DFT results

Compound & Space group & Theory & Result \\
\hline
Ba8 F2 Ir1 & C2/m & r2SCAN+rVV10 & Ba–F nearest-neighbor distance 2.55 Å; Ba–Ir nearest-neighbor distance 3.02 Å \\
Mn1 Ni1 Rh1 Sn1 & I-4m2 & DFT-r2SCAN & Mn–Ni nearest-neighbor distance 2.68 Å; Mn–Rh nearest-neighbor distance 2.68 Å; Ni–Sn nearest-neighbor distance 2.68 Å \\
Ho1 O4 Rb2 Y1 & P-3m1 & DFT-r2SCAN & Ho–O nearest-neighbor distance 2.30 Å; Y–O nearest-neighbor distance 2.31 Å; Rb–O nearest-neighbor distance 2.91 Å \\
Ag2 In3 La3 Rh1 & P-62m & DFT-r2SCAN & Rh–In nearest-neighbor distance 2.87 Å; Ag–In nearest-neighbor distance 2.99 Å; La–Rh nearest-neighbor distance 3.04 Å \\
Pr2ThS5 & Pnma & DFT-r2SCAN & Th–S nearest-neighbor distance 2.74 Å; Pr–S nearest-neighbor distance 2.91 Å \\
Sr8ZnIn2 & C2/m & DFT-r2SCAN & Sr–In nearest-neighbor distance 3.38 Å; Sr–Zn nearest-neighbor distance 3.43 Å \\
C2 Co1 Na1 O6 & R-3 & r2SCAN+U & C–O nearest-neighbor distance 1.28 Å; Co–O nearest-neighbor distance 1.92 Å; Na–O nearest-neighbor distance 2.35 Å \\
bikitaite (Li2Al2Si4O11(OH)2·H2O) & P1 & DFT-r2SCAN & H–O nearest-neighbor distance 0.96 Å; Si–O nearest-neighbor distance 1.59 Å; Al–O nearest-neighbor distance 1.72 Å; Li–O nearest-neighbor distance 1.88 Å \\
Bi2 C1 La4 & I4/mmm & r2SCAN+rVV10 & La–C nearest-neighbor distance 2.57 Å; La–Bi nearest-neighbor distance 3.38 Å \\
Ba2Co5Ge4 & C2/m & DFT-r2SCAN & Co–Ge nearest-neighbor distance 2.31 Å; Co–Co nearest-neighbor distance 2.39 Å; Ba–Ge nearest-neighbor distance 3.30 Å \\
Ba2 O18 Ta4 Ti3 & P2_1/c & DFT-r2SCAN & Ti–O nearest-neighbor distance 1.82 Å; Ta–O nearest-neighbor distance 1.88 Å; Ba–O nearest-neighbor distance 2.84 Å \\
Ce1 Li2 Pu1 Se4 & P2/m & DFT-r2SCAN & Li–Se nearest-neighbor distance 2.88 Å; Pu–Se nearest-neighbor distance 2.93 Å; Ce–Se nearest-neighbor distance 2.96 Å \\